Calculated properties

N substituting for O (next to 1 Fe) in Sr2FeO3Cl (P4/nmm) (8.33% N) was studied in r²SCAN, where its a-axis lattice constant equals 3.934 Å, its lattice parameter c equals 14.37 Å, its mean separation between the doped site and its nearest neighbour (NN) equals 1.760 Å and its relative change in volume per atom equals -0.079 %. Ga3Al4P2As5 (I-4m2) was studied in r²SCAN, where its calculated largest gap near EF equals 1.676 eV and its calculated E_LUMO − E_HOMO equals 1.676 eV. A two-dimensional (2D) nanosheet of HfTaS2Se2 (Cm) (layer number N = 1) was studied in r2SCAN+SOC (remark: doubtful), where its WF equals 5.32 eV. Nb2V3Ru3 (Cmmm) was studied in r²SCAN, where its V/N equals 14.5 Å³ per atom. BaMg2AgZn(100) surface (I4mm) (t_film = 4.6 Å) was studied in MS0, where its WF equals 2.75 eV. The (100) surface of YAu2Ga2 (P4/nmm) (8.5 Å film) was studied in MS1 (remark: doubtful: the cells may differ in a second way, such as a distortion that only some of them made, so their differences needn't come from the stated change), where its density of electronic states g(E) within roughly 0.2 eV on either side of the Fermi level equals 0.404 states/eV per atom. AgCu5(010) surface (Cmmm) (t_film = 5.5 Å) was studied in GGA-PBEsol, where its WF equals 4.71 eV. Fe5Co2Ni (Pm) was studied in GGA-PBEsol, where its density of electronic states g(E) within roughly 0.4 eV on either side of the Fermi level equals 1.015 states/eV per atom, its spin polarization near the Fermi level equals -39.08 % and its max. atomic spin moment ms equals 2.579 μB. Within HSE12s, a Li dopant on a Pd site (site 1 of 2) in D022 NbPd3 (I4/mmm) (with 6.67% lithium) is found to have a density of electronic states g(E) within roughly 0.4 eV on either side of the Fermi level of 0.397 states/eV per atom. A neutral Ta vacancy in AlZrTaO6 (P42nm) (supercell size: 36 atoms) was studied in r²SCAN, where its mean outward relaxation of the nearest neighbours around the defect equals 0.197 Å and its largest displacement magnitude among host-lattice atoms equals 0.794 Å. Within r2SCAN+SOC, a Sc dopant on a Ti site in MoSi2-type Ti2Pd (I4/mmm) (on 1 of 18 sublattice sites) is found to have a substitutional energy of 0.15 eV. As measured, undoped SrBi2O6 (P-31m) has an optical gap of 1.93 eV (diffuse reflectance). Within GGA-PBEsol, a Na dopant on a Bi site in SrBi2O6 (P-31m) (on 1 of 6 sublattice sites) is found to have a calculated largest gap near EF of 0.937 eV and a calculated E_LUMO − E_HOMO of 0.000 eV.